crystal; space group; method; ΔHf [eV/atom]
Pd12CuAg3; P4/mmm, #123; DFT (r2SCAN); 0.0
Ce2Ni2Zn; Immm; DFT (r2SCAN); -0.3
MFM-300(V(IV)) (C16H6O10V2); -; r²SCAN+rVV10; -0.8
Ta5P4; I4/m, #87; DFT (r2SCAN); -0.8
YMgInTe3; Cmcm, #63; r²SCAN+rVV10; -1.1
K2Nb3O5Cl7; C2/c, #15; DFT (r2SCAN); -2.3
La2LuRhO6; P2_1/c, #14; DFT (r2SCAN); -3.1
ZrRhGa; Pnma, #62; DFT (r2SCAN); -0.9
CsCeIn2Br6; R3, #146; r²SCAN+U; -1.6
Mg3RhAl3Ge2; P-62m, #189; DFT (r2SCAN); -0.4
V5Rh6Ge; Immm, #71; DFT (r2SCAN); -0.5
LaScSn6; P4/mmm, #123; DFT (r2SCAN); -0.4